First-principles data

Calculations on Mg4Ni5Sb4 [R3m] with r²SCAN+rVV10 yield a bulk modulus B_0 of 103 GPa.